AsCuGeS [#160] / HSE06 / computed E_g 0.34 eV
Hf3InN2 [#194] / r2SCAN / ρλ product 21.8 10⁻¹⁶ Ω m² / ρ × λ (best axis) 20.5 10⁻¹⁶ Ω m² / resistivity × electron MFP, worst axis 25.0 10⁻¹⁶ Ω m² / signed spin polarisation of the current (majority +, minority −) 0.00 %
Ag2CdGeS3Se [#8] / r2SCAN / high-frequency dielectric constant ε_∞ (r2SCAN) 7.00
Al2AsCa3Ge [#44] / r2SCAN / cell volume per atom 24.4 Å³/atom
F6PdTi [#148] / HSE06 / computed smallest direct gap 4.15 eV / computed E_g (with SOC) 4.02 eV
AlSbTeZn [#25], wavelength: 355, thickness: 2000, diameter: 80, bias: 5, gap: HSE06, bands: semilocal / HSE06, with r2SCAN's spin-orbit correction / computed photodiode band gap 1.21 eV
Ca3Al2O6 [R-3c] / r2SCAN / E_f -3.25 eV/atom [expt.: Ca3Al2O6 (Pa-3): formation enthalpy -3556.4 kJ/mol (298 K)]
Nb3S6Ti [#182], wavelength: 920, thickness: 10 / r2SCAN, for the best-conducting or the mean polarisation / ħω at interband Im ε = 1 (best-conducting or mean polarization) 0.35 eV
InNbNd2O7 [#74] / HSE06 (remark: 4f levels left out) / computed E_g 4.32 eV
AlO6Ta2 [#14], temperature: 300 / r2SCAN / κ_L along c at room temperature (r2SCAN-BTE) 8.67 W/(m K)
Bi2FeGaO6 [#1] / derived from displacements and Berry phases for the dielectric response (r2SCAN+U) / average polar-mode frequency ⟨ω⟩ 84 cm^-1
Bi2STe2 [#166] / r2SCAN+rVV10 / highest principal lattice thermal conductivity (LTC) at room temperature from an r2SCAN phonon BTE calculation 2.87 W/(m K)
Cu2Rb2SnTe4 [#15] / r2SCAN / cell volume per atom 33.4 Å³/atom
Nb2S [#12] / G0W0 from r2SCAN / τ_e at 2 eV (G₀W₀) 7.7 fs / hot-electron inelastic mean free path at 2 eV calculated with G0W0 2.0 nm / hot-electron inelastic mean free path at 5 eV calculated with G0W0 0.5 nm / G0W0 hole lifetime at 2 eV 5.9 fs / inelastic mean free path (IMFP) of 2 eV holes from G₀W₀ 1.0 nm
antiperovskite AsMg3N [#221] / HSE06 / E_f -0.81 eV/atom
CaNb4O8 [#8] / r2SCAN / E_f -2.88 eV/atom